Computed values

Task: estimate the MACE-MPA-0 (machine-learned potential) result for In3B2NAs4 (R3m).
Answer: C44 20.81 GPa, Hill-averaged Poisson ratio 0.349, Vickers hardness HV from an empirical formula 3.188 GPa, longitudinal wave speed cL in a polycrystal 4.042 km/s, transverse sound velocity vt of the polycrystalline aggregate 1.946 km/s and elastic-constant Debye temperature TD 239.0 K

Task: estimate the r2SCAN+D3(BJ) result for Y6MoO12 (R-3) (+3% uniaxial strain along [11-20]).
Answer: ⟨ε∞⟩ 4.452 and isotropically averaged refractive index n(λ → ∞) 2.110

Task: estimate the r2SCAN+D3(BJ) result for Au2CuPS4 (I-4).
Answer: harmonic average of the effective mass of holes over crystal directions 0.698 m₀

Q: What does HSE06 hybrid DFT give for ZrAgGa2 (P4/mmm) (+1.5% biaxial strain in the (001) plane) (remark: without LO-TO splitting)?
A: The maximum zone-center phonon frequency (no LO-TO splitting) is 215 cm^-1.